Calculated properties

Task: estimate the r2SCAN result for V9ON8 (P-6m2).
Answer: density 6.36 g/cm³, energy above competing phases 18 meV/atom, cohesive energy 6.06 eV/atom and states at Fermi level 0.15 per eV per atom

Experimentally, TiO2 (phase not stated) has a density of 4.25 g/cm³ (theoretical density).
Task: estimate the PBEsol result for titanium(IV) oxide (C2/m).
Answer: density 3.43 g/cm³ and energy above competing phases 44 meV/atom

Task: estimate the r2SCAN result for Hf3InN (Cmcm).
Answer: density 12.47 g/cm³, energy above competing phases -32 meV/atom, cohesive energy 6.22 eV/atom and states at Fermi level 0.41 per eV per atom

Task: estimate the r2SCAN result for SrCa4Ir (C2/c).
Answer: density 3.10 g/cm³, cohesive energy 3.03 eV/atom and states at Fermi level 0.664 per eV per atom

Task: estimate the r2SCAN result for PaUTi (C2/m).
Answer: density 14.25 g/cm³, energy above competing phases 12 meV/atom, cohesive energy 5.55 eV/atom and states at Fermi level 0.86 per eV per atom

Q: What does r2SCAN+rVV10 give for the magnesium cadmium zinc telluride MgCdZn2Te4 (R3m)?
A: The density is 5.17 g/cm³, the energy above competing phases is 22 meV/atom and the cohesive energy is 2.68 eV/atom.

Q: What does r2SCAN+rVV10 give for the cadmium zinc hafnium nitride CdZnHf2N4 (R3m)?
A: The density is 9.17 g/cm³, the energy above competing phases is 148 meV/atom and the cohesive energy is 5.49 eV/atom.

Q: What does r2SCAN+rVV10 give for the yttrium indium nitride YIn7N8 (P3m1)?
A: The density is 6.61 g/cm³, the energy above competing phases is 43 meV/atom and the cohesive energy is 4.17 eV/atom.

Task: estimate the r2SCAN result for intermetallic ScPtAl (Pnma).
Answer: density 8.46 g/cm³, energy above competing phases -94 meV/atom, cohesive energy 5.67 eV/atom and states at Fermi level 0.44 per eV per atom

Q: What does r2SCAN give for intermetallic Ta2Mo3 (I4/mmm)?
A: The density is 13.13 g/cm³, the energy above competing phases is -4 meV/atom, the cohesive energy is 6.76 eV/atom and the states at Fermi level is 0.55 per eV per atom.

Q: What does r2SCAN give for BaGa12O19 (P63mc)?
A: The density is 6.31 g/cm³, the energy above competing phases is 0 meV/atom and the cohesive energy is 4.99 eV/atom.

Task: estimate the r2SCAN result for MnCoP4 (P21212).
Answer: density 5.15 g/cm³, energy above competing phases 91 meV/atom, cohesive energy 4.02 eV/atom and states at Fermi level 0.14 per eV per atom